Simulation summary

When O interstitial in an O-enriched TaN(001)/a-SiO₂/TaN(001) stack (+4.0 O/nm²) (2.1 Å from the electrode's outer plane at interface 2, 8.0×10¹³ per cm²) is calculated with GGA-PBEsol (remark: one site in one model; its own relaxation would lower it; not checked against measurements), the formation energy at the electrode's Fermi level (against O2 molecules) is -3.43 eV.
We ran r2SCAN meta-GGA on an O atom (bonded to 3 In; 2.87 Å from the defect) at an O vacancy (charge +2; the missing O was bonded to 3 In and 1 Zn; nearest metals In at 2.1 Å, In at 2.2 Å, Zn at 2.4 Å, In at 2.8 Å and Zn at 3.5 Å) in amorphous InGaZnO_x (In/Ga/Zn molar ratio 1/1/2) (remark: not checked against measurements; a learned potential made the glass; includes a lasting rearrangement of the glass; without the cell's charged background, about 0.2 eV higher per unit of positive charge; with the core hole its sign may differ) and found that its initial-state O 1s binding-energy shift (relative to its element's mean in the defect-free film) is -0.28 eV and its initial-state O 1s binding-energy shift (relative to the same atom without the defect) is -0.01 eV.
When the ZrN/Al₀.₆₇Sc₀.₃₃N/ZrN stack in short circuit ((0001)-oriented wurtzite film, N-terminated (111) electrodes) (8 cation planes thick, ordered alloy with zigzag chains of the rarer cation, rock-salt ZrN strained to fit the film, abrupt single-domain model) is calculated with PBEsol on r2SCAN+rVV10 geometries (remark: not checked against measurements; an electrode reconstructed), the out-of-plane electric field in the film (negative if it opposes the polarization) is -4.1 MV/cm.
When wurtzite-type GaN with calcium substituted on 4.17% and silicon on 4.17% of the cation sites (stress-free, one quasi-random Ga44Ca2Si2N48 cell, uniform polarization reversal through the layered hexagonal structure) is calculated with GGA-PBEsol (remark: not checked against measurements), the switching barrier is 443.9 meV per formula unit, the energy of the reversed state relative to the start, with the dopants left in place is 1.8 meV per formula unit and the spontaneous polarization (half the charge switched along c) is 132.7 μC/cm².